Simulation summary

Crystal	Case	Theory	Work function Φ [eV]
(1 1 0)-oriented full-Heusler YPd2Sn surface	slab thickness = 7.1 Å	r2SCAN meta-GGA	3.61